Formula; System; Method; Remark; Result
amorphous Ga-Zn oxide (Ga:Zn = 1:2); O atom (neighbours Ga at 1.85 Å (which has 4 O), Zn at 1.92 Å (4 O), Zn at 1.94 Å (4 O)), defect-free, quenched sample 1, 1 eV broadening, energy scale calibrated to ZnO's measured peak; r²SCAN with a full core hole; "such values missed their lab check; a learned potential made the glass"; "onset of the O K-edge absorption (where the cross-section reaches 0.25 Mb) 532.14 eV; centroid of the O K-edge absorption (over 528 to 548 eV) 538.74 eV; peak energy of the O K-edge absorption (1st of 5 peaks) 533.3 eV; peak energy of the O K-edge absorption (2nd of 5 peaks) 536.0 eV; peak energy of the O K-edge absorption (3rd of 5 peaks) 539.8 eV; peak energy of the O K-edge absorption (4th of 5 peaks) 541.9 eV"
In-Ga-Zn oxide (amorphous, 1:2:1 metal atomic ratio); O atom (neighbours Ga at 1.81 Å (which has 4 O), Ga at 1.85 Å (4 O), Zn at 1.98 Å (4 O)), quenched sample #5, defects: none, rearranged to lower energy, broadening: 1 eV, energy calibration: measured ZnO peak; r²SCAN with a full core hole; "such values missed their lab check; a learned potential made the glass"; "onset of the O K-edge absorption (where the cross-section reaches 0.25 Mb) 532.54 eV; centroid of the O K-edge absorption (over 528 to 548 eV) 539.08 eV; peak energy of the O K-edge absorption (1st of 3 peaks) 535.1 eV; peak energy of the O K-edge absorption (2nd of 3 peaks) 537.6 eV; peak energy of the O K-edge absorption (3rd of 3 peaks) 543.8 eV"
amorphous Ga-Zn oxide (Ga:Zn = 5:1); "O atom (neighbours Ga at 1.89 Å (which has 4 O), Ga at 1.91 Å (5 O), Ga at 2.05 Å (5 O); 2.55 Å from the defect) at an O vacancy (charge +2; the missing O was bonded to 3 Ga and 1 Zn; nearest metals Ga at 1.9 Å, Ga at 2.3 Å, Zn at 2.5 Å, Ga at 2.8 Å and Ga at 3.0 Å), 1 eV broadening, energy scale calibrated to ZnO's measured peak"; r²SCAN with half a core hole; "such values missed their lab check; a learned potential made the glass; includes a lasting rearrangement of the glass"; "onset of the O K-edge absorption (where the cross-section reaches 0.25 Mb) 532.69 eV; centroid of the O K-edge absorption (over 528 to 548 eV) 538.77 eV; peak energy of the O K-edge absorption (the only peak) 534.8 eV"
reduced-density amorphous InGaZnO₄ (ρ = 4.75 g cm⁻³); O atom (neighbours Ga at 1.94 Å (which has 4 O), Zn at 2.07 Å (4 O), In at 2.08 Å (4 O), Zn at 2.18 Å (4 O)), pristine structure from quench run 8, 1 eV line broadening, absolute energy scale set by the measured peak of ZnO; r²SCAN with a full core hole; "such values missed their lab check; a learned potential made the glass"; "onset of the O K-edge absorption (where the cross-section reaches 0.25 Mb) 531.29 eV; centroid of the O K-edge absorption (over 528 to 548 eV) 538.42 eV; peak energy of the O K-edge absorption (1st of 3 peaks) 534.7 eV; peak energy of the O K-edge absorption (2nd of 3 peaks) 538.6 eV; peak energy of the O K-edge absorption (3rd of 3 peaks) 541.9 eV"
In-Ga-Zn oxide (amorphous, 2:1:2 metal atomic ratio); O atom (neighbours Ga at 1.93 Å (which has 5 O), Zn at 2.00 Å (4 O), In at 2.10 Å (5 O)), pristine structure from quench run 7, 1 eV line broadening, absolute energy scale set by the measured peak of ZnO; r²SCAN with half a core hole; "such values missed their lab check; a learned potential made the glass"; "onset of the O K-edge absorption (where the cross-section reaches 0.25 Mb) 531.44 eV; centroid of the O K-edge absorption (over 528 to 548 eV) 538.82 eV; peak energy of the O K-edge absorption (1st of 3 peaks) 534.9 eV; peak energy of the O K-edge absorption (2nd of 3 peaks) 537.8 eV; peak energy of the O K-edge absorption (3rd of 3 peaks) 540.3 eV"
amorphous In-Ga-Zn oxide (In:Ga:Zn = 4:1:1); "O atom (neighbours Ga at 1.82 Å (which has 4 O), In at 2.10 Å (4 O), In at 2.14 Å (5 O); 2.39 Å from the defect) at an O vacancy (charge 0; the missing O was bonded to 2 In and 1 Ga; nearest metals Ga at 1.6 Å, In at 1.8 Å, In at 2.5 Å, In at 3.3 Å and In at 3.5 Å), 1 eV broadening, energy scale calibrated to ZnO's measured peak"; r²SCAN with half a core hole; "such values missed their lab check; a learned potential made the glass"; "onset of the O K-edge absorption (where the cross-section reaches 0.25 Mb) 531.54 eV; centroid of the O K-edge absorption (over 528 to 548 eV) 538.63 eV; peak energy of the O K-edge absorption (1st of 2 peaks) 534.5 eV; peak energy of the O K-edge absorption (2nd of 2 peaks) 545.4 eV"
In-Ga-Zn oxide (amorphous, 3:1:2 metal atomic ratio); "O atom (neighbours Zn at 2.02 Å (which has 4 O), Zn at 2.02 Å (4 O), In at 2.08 Å (5 O), In at 2.10 Å (5 O); 2.67 Å from the defect) at an O vacancy (charge +2; the missing O was bonded to 4 In; nearest metals In at 2.0 Å, In at 2.3 Å, In at 2.4 Å, In at 2.4 Å and Ga at 3.3 Å), broadening of 1 eV, energy axis shifted so the ZnO peak matches experiment"; r²SCAN with a full core hole; "such values missed their lab check; a learned potential made the glass; includes a lasting rearrangement of the glass"; "onset of the O K-edge absorption (where the cross-section reaches 0.25 Mb) 530.74 eV; centroid of the O K-edge absorption (over 528 to 548 eV) 538.39 eV; peak energy of the O K-edge absorption (1st of 5 peaks) 531.0 eV; peak energy of the O K-edge absorption (2nd of 5 peaks) 533.9 eV; peak energy of the O K-edge absorption (3rd of 5 peaks) 536.2 eV; peak energy of the O K-edge absorption (4th of 5 peaks) 537.8 eV"
amorphous Ga-Zn mixed oxide with a molar Ga-to-Zn ratio of 2:1; O atom (neighbours Ga at 1.83 Å (which has 4 O), Ga at 1.89 Å (5 O), Zn at 1.94 Å (4 O)), pristine structure from quench run 6, 1 eV line broadening, absolute energy scale set by the measured peak of ZnO; LAK with a full core hole on r²SCAN geometries; "such values missed their lab check; a learned potential made the glass"; "onset of the O K-edge absorption (where the cross-section reaches 0.25 Mb) 532.74 eV; centroid of the O K-edge absorption (over 528 to 548 eV) 538.71 eV; peak energy of the O K-edge absorption (the only peak) 534.4 eV"
amorphous In-Ga oxide (In:Ga = 1:5); O atom (neighbours Ga at 1.90 Å (which has 4 O), Ga at 1.93 Å (4 O), Ga at 2.12 Å (5 O), In at 2.20 Å (6 O)), defect-free, quenched sample 7, 1 eV broadening, energy scale calibrated to ZnO's measured peak; r²SCAN with half a core hole; "such values missed their lab check; a learned potential made the glass"; "onset of the O K-edge absorption (where the cross-section reaches 0.25 Mb) 533.03 eV; centroid of the O K-edge absorption (over 528 to 548 eV) 539.16 eV; peak energy of the O K-edge absorption (1st of 2 peaks) 534.6 eV; peak energy of the O K-edge absorption (2nd of 2 peaks) 537.5 eV"
amorphous Ga-Zn mixed oxide with a molar Ga-to-Zn ratio of 1:1; O atom (neighbours Ga at 1.80 Å (which has 4 O), Ga at 1.87 Å (5 O), Ga at 1.88 Å (5 O)), pristine structure from quench run 2, 1 eV line broadening, absolute energy scale set by the measured peak of ZnO; r²SCAN with half a core hole; "such values missed their lab check; a learned potential made the glass"; "onset of the O K-edge absorption (where the cross-section reaches 0.25 Mb) 533.10 eV; centroid of the O K-edge absorption (over 528 to 548 eV) 539.96 eV; peak energy of the O K-edge absorption (1st of 3 peaks) 534.9 eV; peak energy of the O K-edge absorption (2nd of 3 peaks) 539.4 eV; peak energy of the O K-edge absorption (3rd of 3 peaks) 542.2 eV"
amorphous In-Ga-Zn oxide (In:Ga:Zn = 10:1:1); "O atom (neighbours Ga at 1.82 Å (which has 4 O), In at 2.08 Å (4 O), In at 2.17 Å (5 O); 2.42 Å from the defect) at an O vacancy (charge +2; the missing O was bonded to 3 In and 1 Ga; nearest metals Ga at 2.2 Å, In at 2.3 Å, In at 2.8 Å and Ga at 3.9 Å), 1 eV broadening, energy scale calibrated to ZnO's measured peak"; r²SCAN with half a core hole; "such values missed their lab check; a learned potential made the glass; includes a lasting rearrangement of the glass"; "onset of the O K-edge absorption (where the cross-section reaches 0.25 Mb) 531.70 eV; centroid of the O K-edge absorption (over 528 to 548 eV) 538.54 eV; peak energy of the O K-edge absorption (1st of 2 peaks) 535.9 eV; peak energy of the O K-edge absorption (2nd of 2 peaks) 537.2 eV"
In-Ga-Zn oxide (amorphous, 3:1:1 metal atomic ratio); "O atom (neighbours Ga at 1.84 Å (which has 4 O), Zn at 2.04 Å (5 O), Zn at 2.17 Å (4 O), In at 2.22 Å (4 O); 2.71 Å from the defect) at an O vacancy (charge 0; the missing O was bonded to 2 In and 2 Zn; nearest metals In at 1.6 Å, In at 1.8 Å, Zn at 2.3 Å, Zn at 2.5 Å and Zn at 3.2 Å), broadening of 1 eV, energy axis shifted so the ZnO peak matches experiment"; r²SCAN with a full core hole; "such values missed their lab check; a learned potential made the glass; includes a lasting rearrangement of the glass"; "onset of the O K-edge absorption (where the cross-section reaches 0.25 Mb) 531.72 eV; centroid of the O K-edge absorption (over 528 to 548 eV) 538.57 eV; peak energy of the O K-edge absorption (1st of 3 peaks) 533.7 eV; peak energy of the O K-edge absorption (2nd of 3 peaks) 538.9 eV; peak energy of the O K-edge absorption (3rd of 3 peaks) 542.6 eV"
amorphous In-Ga mixed oxide with a molar In-to-Ga ratio of 1:2; O atom (of those within 4 Å) whose 1s level changes most at an O vacancy (charge +2); LAK with a full core hole on r²SCAN geometries; "such values missed their lab check; a learned potential made the glass; some sites include a lasting rearrangement of the glass"; "onset of the O K-edge absorption (where the cross-section reaches 0.25 Mb, with 1 eV broadening, calibrated to ZnO's measured peak, mean over the 6 sites where it's bonded to 2 In and 2 Ga) 532.25 eV; onset of the O K-edge absorption (where the cross-section reaches 0.25 Mb, with 1 eV broadening, calibrated to ZnO's measured peak, mean over the 16 sites where it's bonded to 1 In and 2 Ga) 532.22 eV; centroid of the O K-edge absorption (over 528 to 548 eV, with 1 eV broadening, calibrated to ZnO's measured peak, mean over 37 sites) 538.60 eV; centroid of the O K-edge absorption (over 528 to 548 eV, with 1 eV broadening, calibrated to ZnO's measured peak, lowest of 37 sites) 538.03 eV; centroid of the O K-edge absorption (over 528 to 548 eV, with 1 eV broadening, calibrated to ZnO's measured peak, highest of 37 sites) 539.15 eV; scatter (1σ) of the centroid of the O K-edge absorption (over 37 sites) 0.29 eV"
amorphous Ga₂O₃; O atom (neighbours Ga at 1.84 Å (which has 4 O), Ga at 1.89 Å (4 O), Ga at 1.93 Å (4 O)), pristine structure from quench run 7, 1 eV line broadening, absolute energy scale set by the measured peak of ZnO; r²SCAN with half a core hole; "such values missed their lab check; a learned potential made the glass"; "onset of the O K-edge absorption (where the cross-section reaches 0.25 Mb) 533.03 eV; centroid of the O K-edge absorption (over 528 to 548 eV) 539.40 eV; peak energy of the O K-edge absorption (1st of 3 peaks) 534.6 eV; peak energy of the O K-edge absorption (2nd of 3 peaks) 538.5 eV; peak energy of the O K-edge absorption (3rd of 3 peaks) 543.8 eV"
In-Ga-Zn oxide (amorphous, 1:3:6 metal atomic ratio); "O atom (neighbours Ga at 1.96 Å (which has 4 O), Ga at 1.98 Å (4 O), Zn at 1.98 Å (4 O), Zn at 2.24 Å (4 O); 2.81 Å from the defect) at an O vacancy (charge +2; the missing O was bonded to 2 Ga and 2 Zn; nearest metals Zn at 2.1 Å, Ga at 2.5 Å, Zn at 2.5 Å, Ga at 3.3 Å and Ga at 3.3 Å), broadening of 1 eV, energy axis shifted so the ZnO peak matches experiment"; r²SCAN with half a core hole; "such values missed their lab check; a learned potential made the glass; includes a lasting rearrangement of the glass"; "onset of the O K-edge absorption (where the cross-section reaches 0.25 Mb) 532.35 eV; centroid of the O K-edge absorption (over 528 to 548 eV) 538.79 eV; peak energy of the O K-edge absorption (1st of 3 peaks) 534.7 eV; peak energy of the O K-edge absorption (2nd of 3 peaks) 537.8 eV; peak energy of the O K-edge absorption (3rd of 3 peaks) 545.1 eV"
amorphous In-Zn mixed oxide with a molar In-to-Zn ratio of 1:2; mean spectrum of 8 random O atoms, pristine structure from quench run 5, 1 eV line broadening, absolute energy scale set by the measured peak of ZnO; r²SCAN with half a core hole; "such values missed their lab check; a learned potential made the glass"; "onset of the O K-edge absorption (where the cross-section reaches 0.25 Mb) 531.35 eV; centroid of the O K-edge absorption (over 528 to 548 eV) 538.55 eV; peak energy of the O K-edge absorption (1st of 2 peaks) 534.4 eV; peak energy of the O K-edge absorption (2nd of 2 peaks) 537.7 eV"
amorphous In-Zn mixed oxide with a molar In-to-Zn ratio of 2:1; O atom (neighbours In at 2.01 Å (which has 4 O), In at 2.07 Å (6 O), In at 2.14 Å (5 O)), pristine structure from quench run 2, 1 eV line broadening, absolute energy scale set by the measured peak of ZnO; r²SCAN with half a core hole; "such values missed their lab check; a learned potential made the glass"; "onset of the O K-edge absorption (where the cross-section reaches 0.25 Mb) 531.01 eV; centroid of the O K-edge absorption (over 528 to 548 eV) 538.67 eV; peak energy of the O K-edge absorption (1st of 4 peaks) 533.2 eV; peak energy of the O K-edge absorption (2nd of 4 peaks) 535.3 eV; peak energy of the O K-edge absorption (3rd of 4 peaks) 539.2 eV; peak energy of the O K-edge absorption (4th of 4 peaks) 545.4 eV"
In-Ga-Zn oxide (amorphous, 2:1:3 metal atomic ratio); O atom (neighbours Zn at 1.89 Å (which has 3 O), Ga at 1.90 Å (5 O), In at 2.12 Å (6 O)), pristine structure from quench run 7, 1 eV line broadening, absolute energy scale set by the measured peak of ZnO; LAK with a full core hole on r²SCAN geometries; "such values missed their lab check; a learned potential made the glass"; "onset of the O K-edge absorption (where the cross-section reaches 0.25 Mb) 531.64 eV; centroid of the O K-edge absorption (over 528 to 548 eV) 538.44 eV; peak energy of the O K-edge absorption (1st of 4 peaks) 533.0 eV; peak energy of the O K-edge absorption (2nd of 4 peaks) 536.2 eV; peak energy of the O K-edge absorption (3rd of 4 peaks) 538.3 eV; peak energy of the O K-edge absorption (4th of 4 peaks) 546.8 eV"
amorphous In-Ga mixed oxide with a molar In-to-Ga ratio of 2:1; O atom (neighbours In at 2.08 Å (which has 6 O), In at 2.12 Å (6 O), In at 2.19 Å (6 O)), pristine structure from quench run 8, 1 eV line broadening, absolute energy scale set by the measured peak of ZnO; r²SCAN with a full core hole; "such values missed their lab check; a learned potential made the glass"; "onset of the O K-edge absorption (where the cross-section reaches 0.25 Mb) 531.22 eV; centroid of the O K-edge absorption (over 528 to 548 eV) 538.40 eV; peak energy of the O K-edge absorption (1st of 3 peaks) 532.7 eV; peak energy of the O K-edge absorption (2nd of 3 peaks) 539.1 eV; peak energy of the O K-edge absorption (3rd of 3 peaks) 547.5 eV"
amorphous In-Ga-Zn oxide (In:Ga:Zn = 1:3:2); O atom (neighbours Zn at 1.98 Å (which has 5 O), In at 2.05 Å (5 O), In at 2.14 Å (6 O), In at 2.21 Å (6 O)), defect-free, quenched sample 6, 1 eV broadening, energy scale calibrated to ZnO's measured peak; r²SCAN with half a core hole; "such values missed their lab check; a learned potential made the glass"; "onset of the O K-edge absorption (where the cross-section reaches 0.25 Mb) 531.97 eV; centroid of the O K-edge absorption (over 528 to 548 eV) 538.95 eV; peak energy of the O K-edge absorption (1st of 3 peaks) 534.0 eV; peak energy of the O K-edge absorption (2nd of 3 peaks) 537.5 eV; peak energy of the O K-edge absorption (3rd of 3 peaks) 540.3 eV"
amorphous In-Ga-Zn oxide (In:Ga:Zn = 2:3:1); O atom (neighbours Ga at 1.96 Å (which has 5 O), Zn at 1.98 Å (4 O), In at 2.07 Å (5 O), In at 2.48 Å (6 O)), defect-free, quenched sample 2, 1 eV broadening, energy scale calibrated to ZnO's measured peak; LAK with a full core hole on r²SCAN geometries; "such values missed their lab check; a learned potential made the glass"; "onset of the O K-edge absorption (where the cross-section reaches 0.25 Mb) 531.56 eV; centroid of the O K-edge absorption (over 528 to 548 eV) 538.74 eV; peak energy of the O K-edge absorption (1st of 3 peaks) 534.4 eV; peak energy of the O K-edge absorption (2nd of 3 peaks) 538.4 eV; peak energy of the O K-edge absorption (3rd of 3 peaks) 547.2 eV"
amorphous In-Ga mixed oxide with a molar In-to-Ga ratio of 1:1; O atom (neighbours Ga at 1.84 Å (which has 4 O), Ga at 2.08 Å (5 O), Ga at 2.18 Å (5 O), In at 2.23 Å (6 O)), pristine structure from quench run 8, 1 eV line broadening, absolute energy scale set by the measured peak of ZnO; LAK with a full core hole on r²SCAN geometries; "such values missed their lab check; a learned potential made the glass"; "onset of the O K-edge absorption (where the cross-section reaches 0.25 Mb) 532.10 eV; centroid of the O K-edge absorption (over 528 to 548 eV) 538.68 eV; peak energy of the O K-edge absorption (1st of 2 peaks) 534.6 eV; peak energy of the O K-edge absorption (2nd of 2 peaks) 540.1 eV"
amorphous In-Ga-Zn oxide (In:Ga:Zn = 1:4:1); "O atom (neighbours Ga at 1.85 Å (which has 4 O), Ga at 1.88 Å (4 O), Ga at 1.89 Å (5 O); 3.83 Å from the defect) at an O vacancy (charge +2; the missing O was bonded to 1 In and 2 Ga; nearest metals Ga at 2.1 Å, In at 2.1 Å, Ga at 2.6 Å, Ga at 3.0 Å and In at 3.5 Å), 1 eV broadening, energy scale calibrated to ZnO's measured peak"; LAK with a full core hole on r²SCAN geometries; "such values missed their lab check; a learned potential made the glass"; "onset of the O K-edge absorption (where the cross-section reaches 0.25 Mb) 532.98 eV; centroid of the O K-edge absorption (over 528 to 548 eV) 539.03 eV; peak energy of the O K-edge absorption (1st of 3 peaks) 535.0 eV; peak energy of the O K-edge absorption (2nd of 3 peaks) 538.6 eV; peak energy of the O K-edge absorption (3rd of 3 peaks) 543.2 eV"
amorphous In-Zn oxide (In:Zn = 1:1); O atom (neighbours Zn at 1.92 Å (which has 4 O), In at 2.10 Å (5 O), In at 2.11 Å (6 O)), defect-free, quenched sample 5, 1 eV broadening, energy scale calibrated to ZnO's measured peak; LAK with a full core hole on r²SCAN geometries; "such values missed their lab check; a learned potential made the glass"; "onset of the O K-edge absorption (where the cross-section reaches 0.25 Mb) 531.26 eV; centroid of the O K-edge absorption (over 528 to 548 eV) 538.26 eV; peak energy of the O K-edge absorption (1st of 2 peaks) 532.9 eV; peak energy of the O K-edge absorption (2nd of 2 peaks) 537.7 eV"